compound, symmetry, system, theory, remark, result
PbMoS4, Cmmm, -, MACE-MPA-0 (machine-learned potential), -, lowest zone-centre optic mode frequency (negative when imaginary) -120.6 cm⁻¹
CaSn3O4, -, "sheet, +2% biaxial strain in its plane", r²SCAN, doubtful, electron affinity (EA) 2.99 eV
Mo2Ga5, P4/mbm, sheared by +5.4% between the [100] and [001] axes, GGA-PBE, -, N(E) within ~0.4 eV of E_F 0.487 states/eV per atom; strain energy E_s 5.166 meV atom⁻¹; tangential stress 2.062 GPa
InGa3As3Sb, Amm2, sheared by +3% between the [010] and [100] axes, SevenNet-0 (machine-learned potential), -, strain energy E_s 1.147 meV atom⁻¹; tangential stress 0.461 GPa
SnSi11, P3m1, -, GGA-PBEsol, without LO-TO splitting, maximum zone-center phonon frequency (no LO-TO splitting) 496 cm⁻¹
Ti3PtSi4, Pm, -, RPBE, -, N(E) within ~0.2 eV of E_F 0.648 states/eV per atom
YCr4Mn3O12, Im-3, -, PBE+U, -, magnetic moment 1.20 μ_B/atom
TaTi3Si3Ge, Pm, -, PET-OMat-S (machine-learned potential), -, formation energy per atom -0.63 eV/atom
cubic sodium tetrathiophosphate, -, +1.5% uniaxial strain parallel to [111], GGA-PBEsol, -, lowest zone-centre optic mode frequency (negative when imaginary) 80.42 cm⁻¹; average ε_∞ 4.371; mean long-wavelength refractive index 2.091; extraordinary minus ordinary refractive index -0.005
Cs4SnGeBr12, R-3m, -, SevenNet-0 (machine-learned potential), -, second-order elastic constant C44 2.35 GPa
Zn2SnGeO6, R3, -, rigid-ion Morse (force field), -, isotropic shear modulus μ (Hill approximation) 108.9 GPa; Hill-averaged Young's modulus 278.5 GPa; second-order elastic constant C11 362.2 GPa; second-order elastic constant C12 133.1 GPa; second-order elastic constant C13 133.7 GPa; second-order elastic constant C33 364.0 GPa
GeSi9, I-4m2, -, GGA-PBEsol, -, unit-cell parameter a 3.859 angstrom; cell length c 27.27 angstrom; mass per unit volume 2.662 g/cm^3; average nearest-neighbor distance 2.359 angstrom
MoSiC2, P3m1, -, PET-MAD-S 1.6 (machine-learned potential), -, second-order elastic constant C44 43.12 GPa; ν (Hill average) 0.330; polycrystalline longitudinal sound velocity 7.774 km/s; polycrystalline transverse sound velocity 3.918 km/s; Debye temperature (elastic) 579.4 K
CdHgTe2, R3m, -, GGA-PBEsol, -, volume 34.2 Å³/atom
YAgSn, P-62m, -, PET-OMAD-S (machine-learned potential), -, second-order elastic constant C44 54.52 GPa; ν (Hill average) 0.276; polycrystalline longitudinal sound velocity 4.097 km/s; polycrystalline transverse sound velocity 2.277 km/s; Debye temperature (elastic) 266.8 K
Mo3Si3C5, Cm, -, GGA-PBEsol, -, formation energy per atom 0.34 eV/atom